Simulation summary

| Formula | System | Method | Remark | Electronic reaction energy [eV] | Reaction free energy with each gas at 1 bar (200 °C) [eV] | Reaction free energy with each gas at 1 bar (300 °C) [eV] | Reaction free energy with each gas at 1 bar (400 °C) [eV] |
|---|---|---|---|---|---|---|---|
| reaction 5 AlH3(N(CH3)3)(g) + TiF4(g) → Al3Ti(s) + 2 AlHF2(g) + 5 N(CH3)3(g) + 13/2 H2(g) | - | optB88-vdW//rev-vdW-DF2 | this method missed its lab check, putting depositions too far uphill | 0.51 | -4.22 | -5.13 | -6.05 |
| reaction 2 Co(iPr-amd)2(g) + 9 Al(CH3)3(g) + 3/2 H2(g) → Co2Al9(s) + 10 CH3CHCH2(g) + 8 HCN(g) + 21 CH4(g) | iPr-amd: N,N'-diisopropylacetamidinate | optB88-vdW//rev-vdW-DF2 | this method missed its lab check, putting depositions too far uphill | 2.75 | -14.85 | -18.26 | -21.60 |
| reaction Cu(hfac)2(g) + 2 Al(C2H5)3(g) → CuAl2(s) + 3/2 CF3CHCHC(CF3)O(g) + 6 C2H4(g) + HCHO(g) + 3/2 CO(g) + 3 HF(g) | hfac: hexafluoroacetylacetonate | r²SCAN+rVV10//rev-vdW-DF2 | this method missed its lab check, putting depositions too far uphill | 6.32 | -1.51 | -3.00 | -4.47 |
| reaction 2 Ni(acac)2(g) + SiHCl3(g) + 3 H2(g) → Ni2Si(s) + 4 CH3C(O)CHCCH2(g) + 3 HCl(g) + 4 H2O(g) | acac: acetylacetonate | optB88-vdW//rev-vdW-DF2 | this method missed its lab check, putting depositions too far uphill | 7.93 | 3.07 | 2.10 | 1.13 |
| MoBr4 (g) + 2 CH3CH2OH (g) = Mo (s) + 2 CH3CHO (g) + 4 HBr (g) | - | optB88-vdW//rev-vdW-DF2 | this method missed its lab check, putting depositions too far uphill | 2.85 | 0.38 | -0.02 | -0.41 |
| reaction RhCl(PF3)2(g) + 2 O3(g) → Rh(s) + 2 POF3(g) + 1/2 Cl2(g) + 2 O2(g) | - | rev-vdW-DF2 | this method missed its lab check, putting depositions too far uphill | -7.42 | -8.21 | -8.38 | -8.54 |
| the reaction Ir(acac)3(g) + 3/2 BH3(g) → Ir(s) + 3/2 BH2OC(CH3)(CHC(CH3)(O))(g) + 3/2 Hacac(g) | Hacac: acetylacetone (enol), acac: acetylacetonate | rev-vdW-DF2 | this method missed its lab check, putting depositions too far uphill | -4.00 | -4.51 | -4.63 | -4.74 |
| reaction Ni(iPr-dad)2(g) + 2 SiH3N(CH3)2(g) → NiSi2(s) + iPr-dad(g) + CH3CHCH2(g) + 5/3 CH2CCH2(g) + 4 HCN(g) + 26/3 H2(g) | iPr-dad: 1,4-diisopropyl-1,4-diazabutadiene | rev-vdW-DF2 | this method missed its lab check, putting depositions too far uphill | 11.38 | 0.35 | -1.54 | -3.46 |
| reaction Ru(acac)2(CO)2(g) + 18 H2O(g) → Ru(s) + 12 CO2(g) + 25 H2(g) | acac: acetylacetonate | r²SCAN+rVV10//rev-vdW-DF2 | this method missed its lab check, putting depositions too far uphill | 11.70 | -2.37 | -4.35 | -6.39 |
| reaction 4/3 IrAl(s) + IrCp(CO)2(g) → 2/3 Al2O3(s) + 7/3 Ir(s) + 23/4 C(s) + 5/4 CH4(g) | - | rev-vdW-DF2 | this method missed its lab check, putting depositions too far uphill | -8.05 | -7.51 | -7.39 | -7.27 |
| reaction Rh(cod)Cp(g) → Rh(s) + 35/4 C(s) + 17/4 CH4(g) | cod: 1,5-cyclooctadiene | optB88-vdW//rev-vdW-DF2 | this method missed its lab check, putting depositions too far uphill | -5.50 | -7.78 | -8.20 | -8.61 |
| reaction Ta(CH3)3Cl2(g) + 7 SiH4(g) → TaSi2(s) + 3 SiH3CH3(g) + 2 SiH3Cl(g) + 13/2 H2(g) | - | r²SCAN+rVV10//rev-vdW-DF2 | this method missed its lab check, putting depositions too far uphill | -3.39 | -5.18 | -5.53 | -5.90 |
| conversion of gas-phase W(CO)6 to solid elemental tungsten and 6 equiv of CO gas | - | optB88-vdW//rev-vdW-DF2 | this method missed its lab check, putting depositions too far uphill | 4.96 | 1.20 | 0.48 | -0.22 |
| reaction 8 AlH3(N(CH3)3)(g) + TaBr5(g) → Al3Ta(s) + 5 AlH2Br(g) + 8 N(CH3)3(g) + 7 H2(g) | - | rev-vdW-DF2 | this method missed its lab check, putting depositions too far uphill | 1.96 | -5.75 | -7.20 | -8.66 |
| reaction 2/3 Ru3(CO)12(g) + Si3H8(g) → Ru2Si3(s) + 8 CO(g) + 4 H2(g) | - | optB88-vdW//rev-vdW-DF2 | this method missed its lab check, putting depositions too far uphill | 3.04 | -3.98 | -5.30 | -6.62 |
| reaction Ni(tmeda)Cl2(g) + 2/3 Si3H8(g) → NiSi(s) + tmeda(g) + SiCl2(g) + 8/3 H2(g) | tmeda: tetramethylethylenediamine | RPBE//rev-vdW-DF2 | this method missed its lab check, putting depositions too far uphill | -0.83 | -2.95 | -3.33 | -3.72 |
| the reaction Rh(C2H4)2Cp(g) + 2 AlH(CH3)2(g) → RhAl(s) + AlCp(g) + 1/3 CH2CHCCH(g) + 2 C2H4(g) + H2(g) + 8/3 CH4(g) | - | rev-vdW-DF2 | this method missed its lab check, putting depositions too far uphill | -2.38 | -4.53 | -4.96 | -5.37 |
| reaction 3 Ir(CH2CHCH2)3(g) + 10 SiH3Cl(g) → Ir3Si5(s) + 9 CH3CHCH2(g) + 5 SiCl2(g) + 21/2 H2(g) | - | optB88-vdW//rev-vdW-DF2 | this method missed its lab check, putting depositions too far uphill | -5.42 | -13.48 | -15.14 | -16.78 |
| the reaction CoCp(CO)2(g) + 4 SiH3Cl(g) → CoSi2(s) + 2 SiCl2(g) + 5/2 C2H2(g) + 2 CO(g) + 6 H2(g) | - | optB88-vdW//rev-vdW-DF2 | this method missed its lab check, putting depositions too far uphill | 7.95 | 2.56 | 1.56 | 0.56 |
| reaction Ru(C6H6)(chd)(g) → Ru(s) + 17/2 C(s) + 7/2 CH4(g) | chd: 1,3-cyclohexadiene | RPBE//rev-vdW-DF2 | this method missed its lab check, putting depositions too far uphill | -4.44 | -6.05 | -6.35 | -6.63 |
| reaction ScCp3(g) + 3 Al(CH3CH(CH2)CH3)3(g) → Al3Sc(s) + 3 CpH(g) + 3 CH3CH(CH3)CH3(g) + 6 CH3C(CH2)CH3(g) | - | optB88-vdW//rev-vdW-DF2 | this method missed its lab check, putting depositions too far uphill | 4.05 | -2.35 | -3.58 | -4.80 |
| reaction 5 Nb(CH3)3Cl2(g) + 3 SiCl4(g) + 37/2 H2(g) → Nb5Si3(s) + 15 CH4(g) + 22 HCl(g) | - | RPBE//rev-vdW-DF2 | this method missed its lab check, putting depositions too far uphill | -4.44 | -9.25 | -10.50 | -11.69 |
| reaction Mo(N(CH3)2)4(g) + 2/3 Si3H8(g) → MoSi2(s) + 4 CH3NCH2(g) + 14/3 H2(g) | - | r²SCAN+rVV10//rev-vdW-DF2 | this method missed its lab check, putting depositions too far uphill | 1.76 | -3.34 | -4.24 | -5.15 |
| reaction Co(CO)3(NO)(g) + 3 H2O(g) → Co(s) + 3 CO2(g) + 3 H2(g) + NO(g) | - | RPBE//rev-vdW-DF2 | this method missed its lab check, putting depositions too far uphill | 1.42 | -0.55 | -0.84 | -1.14 |